r2SCAN+rVV10 run on UH2Br2 (space group C2/m) finished: hole effective mass along [010] = 1.2 m0, mh* (∥ a) = 5.0 m0
r²SCAN run on BaTaH₇ (space group P2₁, No. 4) finished: computed min. direct gap (incl. SOC) = 1.50 eV
r²SCAN run on ScMn₄Ga₈ (space group I4/mmm, No. 139) finished: Sc magnetic moment = -0.17 μB, Mn magnetic moment = 2.74 μB
r2SCAN+rVV10 run on PdCr₂Te₄ (space group Fd3̄m, No. 227) finished: mean atomic volume = 25.3 A^3/atom